GeSi5 (P3m1) was studied in GFN1-xTB (tight binding), where its volume per atom equals 22 A^3/atom.

triclinic ordered BaSi1.5Ge0.5 (#2) was studied in PBEsol, where its electronic density of states near the Fermi level (within about 0.4 eV) equals 0.340 states/eV per atom and its relative energy vs. Imm2 ordering equals -3.605 meV/atom.